DFT results

Crystal & Space group & Functional & Computed band gap [eV] \\
\hline
ordered Cd$_{0.5}$Mg$_{0.5}$ & P$\bar{6}$m2 & DFT-LDA & 0.00 \\
ordered In$_{1.5}$Al$_{0.5}$O$_{3}$ & R3 & GGA-PBEsol & 1.71 \\
Hf$_{2}$TaNbC$_{4}$ & Cmmm & WC & 0.00 \\
Ca$_{3}$VO$_{4}$ & Pm$\bar{3}$m & GGA-PBEsol & 1.26 \\